Computed values

HSE06 predicts that LaYSc2Zn2In2 in P-4m2, no. 115 (remark: doubtful: the cell and its end members may not have kept one structure) has an energy of mixing from YScZnIn and LaScZnIn in the P42/mmc structure of -4.667 meV/atom.